Computed values

crystal; symmetry; system; method; distance from the Rh atom to its nearest neighbour, Se (charge -1) [Å]; displacement of the Rh atom from the lattice site (charge -1) [Å]
MgZn3Se4; P-43m, No. 215; Rh_{Mg} defect, ordered phase of the alloy; DD-RSH-CAM; 2.52; 0.27